Calculated properties

[GGA-PBE] NaLiH4N2 in Fdd2, (010) surface, 8.4 Å film: calculated band-gap energy = 2.36 eV
[SevenNet-0 (machine-learned potential)] Co5Ni3Ge5Si3 in Pm: Debye temperature from elastic constants = 351.6 K
[GGA-PBE] Y2InAlO6 in R3: electron band mass = 0.44 mₑ
[optB88-vdW] ScSbSeTe2 in R3m, 2D sheet, 3 layers thick: calculated band-gap energy = 0.00 eV